r²SCAN+rVV10 gives TaMo3Se8 (P-6m2, no. 187) a DOS within ~0.4 eV of E_F of 0.200 states/eV per atom.
HSE06 predicts that Ti2WMoTe8 (P-6m2, no. 187) has a DOS within ~0.4 eV of E_F of 0.149 states/eV per atom.
N12 predicts that HfTa2Co4Ge2Si2 (Immm, no. 71) has a DOS within ~0.4 eV of E_F of 0.571 states/eV per atom.
vdW-DF3-opt2 gives neutral antisite tellurium on the platinum sublattice (next to 2 S and 4 Te) in Pt4S2Se3Te3 (P1, no. 1) (24-atom supercell) a DOS within ~0.4 eV of E_F of 0.322 states/eV per atom.
HSE06 predicts that a neutral Sr interstitial in Sr2MgAu3Al4 (P-4m2) (30-atom cell) has a DOS within ~0.4 eV of E_F of 0.364 states/eV per atom.
LDA gives neutral antisite copper on the platinum sublattice in Pt2CuGa (I4/mmm, no. 139) (32-atom supercell) a DOS within ~0.4 eV of E_F of 0.258 states/eV per atom.
LDA gives silicon incorporated on the gallium sublattice (8-fold site) in CaRhGa3 (I4mm, no. 107) (1 in every 15 substituted) a DOS within ~0.4 eV of E_F of 0.479 states/eV per atom.
HSE06 gives neutral interstitial calcium in Ca2AgGa3Al4 (P-4m2, no. 115) (30-atom supercell) a DOS within ~0.4 eV of E_F of 0.228 states/eV per atom.
LDA+SOC gives neutral interstitial ytterbium in CsYbCoS3 (Cmcm, no. 63) (36-atom supercell) (remark: 4f moments left out) a DOS within ~0.4 eV of E_F of 0.694 states/eV per atom, a total magnetization of the cell of 10.17 μ_B, a largest atomic spin magnetic moment of 1.957 μ_B and a maximum absolute site-resolved orbital moment m_orb of 0.184 μ_B.
HSE12s gives Hf2TaRu (P4/mmm, no. 123) a DOS within ~0.4 eV of E_F of 0.711 states/eV per atom.
r²SCAN+SOC predicts that a neutral vacant strontium site in SrMg6Sn2 (P4/mmm, no. 123) (36-atom supercell) has a DOS within ~0.4 eV of E_F of 0.317 states/eV per atom.
PBEsol gives neutral interstitial strontium in Sr2In7Ge (P-4m2, no. 115) (30-atom supercell) a DOS within ~0.4 eV of E_F of 0.424 states/eV per atom.
r2SCAN predicts that FeRu3CoNi2 (Amm2, no. 38) (remark: doubtful) has a DOS within ~0.4 eV of E_F of 1.140 states/eV per atom, a spin polarization P close to the Fermi level of 7.27 % and a largest atomic spin magnetic moment of 2.996 μ_B.
OFR2 gives a neutral vacant tantalum site in TaPd (P4/mmm, no. 123) (32-atom supercell) a DOS within ~0.4 eV of E_F of 0.771 states/eV per atom.
HSEsol gives the Y3AlN (110) surface (Cmcm, no. 63) (13.6 Å thick layer) a DOS within ~0.4 eV of E_F of 0.555 states/eV per atom.
HSE12s predicts that manganese incorporated on the cobalt sublattice (9-fold site) in Y6Co2Zn (Immm, no. 71) (1 in every 8 substituted) has a DOS within ~0.4 eV of E_F of 0.814 states/eV per atom, a spin polarization P close to the Fermi level of -0.72 %, a total magnetization of the cell of 13.4 μ_B and a largest atomic spin magnetic moment of 4.435 μ_B.
HSE06 predicts that B substituting for N in Hf3AlN (Cmcm) (1 in 6) has a DOS within ~0.4 eV of E_F of 0.384 states/eV per atom.
PBEsol gives mercury incorporated on the indium sublattice in InSnBi (F-43m, no. 216) (1 in every 8 substituted) a DOS within ~0.4 eV of E_F of 0.449 states/eV per atom.
HSE06 gives a neutral nitrogen interstitial in AuAg3 (I4/mmm, no. 139) (32-atom supercell) (remark: doubtful) a DOS within ~0.4 eV of E_F of 0.268 states/eV per atom.
PBEsol predicts that Pt2AuCuPd4 (I4/mmm, no. 139) has a DOS within ~0.4 eV of E_F of 1.084 states/eV per atom.
PBEsol gives a neutral argon interstitial in AcMnOTe2 (C2/m, no. 12) (30-atom supercell) (remark: not the ground state) a DOS within ~0.4 eV of E_F of 0.378 states/eV per atom, a spin polarization P close to the Fermi level of -5.65 %, a total magnetization of the cell of 23.93 μ_B and a largest atomic spin magnetic moment of 3.815 μ_B.
PBEsol predicts that Zr6C3O2 (C2/m) has a DOS within ~0.4 eV of E_F of 0.294 states/eV per atom, a G_VRH of 118.8 GPa, an E_VRH of 297.0 GPa, an isotropic Poisson ratio (VRH) of 0.249, an isotropic aggregate V_P of 7.174 km s⁻¹ and an aggregate shear-wave velocity V_S of 4.145 km s⁻¹.
N12 gives neutral antisite indium on the lanthanum sublattice in La3Rh2CuIn3 (P31m, no. 157) (27-atom supercell) a DOS within ~0.4 eV of E_F of 0.651 states/eV per atom.
r2SCAN gives palladium incorporated on the rhodium sublattice (site 3 of 3) in WMo4Rh5 (P4/mmm, no. 123) (Pd doping level: 20%) a DOS within ~0.4 eV of E_F of 0.641 states/eV per atom.